We ran detailed balance with unit sticking on optB88-vdW//rev-vdW-DF2 on adsorbed Al(N(CH₃)₂)2[MeC(NMe)2] on the aluminum/iridium-terminated (110) surface of IrAl (Me-amd: N,N'-dimethylacetamidinate) (remark: the same calculation in rev-vdW-DF2 missed its lab check on binding energies) and found that its log10 k_des (s⁻¹) at 300 °C is -2.4 and its log10 k_des (s⁻¹) at 400 °C is 1.4. When Hacac adsorbed on Al/Cu-terminated θ-CuAl2(101) (Hacac: acetylacetone (enol)) is calculated with detailed balance with unit sticking on r2SCAN+rVV10//rev-vdW-DF2 (remark: the same calculation in rev-vdW-DF2 missed its lab check on binding energies), the log10 k_des (s⁻¹) at 200 °C is 4.0, the log10 k_des (s⁻¹) at 300 °C is 6.5 and the log10 k_des (s⁻¹) at 400 °C is 8.2. We ran detailed balance with unit sticking on optB88-vdW//rev-vdW-DF2 on CH₃C(CH₃)NCHCH₂ adsorbed on the Al-terminated Ni₂Al₃(101̄1) surface (remark: the same calculation in rev-vdW-DF2 missed its lab check on binding energies) and found that its log10 k_des (s⁻¹) at 200 °C is -10.8, its log10 k_des (s⁻¹) at 300 °C is -5.4 and its log10 k_des (s⁻¹) at 400 °C is -1.6. When adsorbed CH₂CHCCH on Rh(100) is calculated with detailed balance with unit sticking on r2SCAN+rVV10//rev-vdW-DF2 (remark: the same calculation in rev-vdW-DF2 missed its lab check on binding energies), the log10 k_des (s⁻¹) at 200 °C is -30.1, the log10 k_des (s⁻¹) at 300 °C is -21.5 and the log10 k_des (s⁻¹) at 400 °C is -15.5.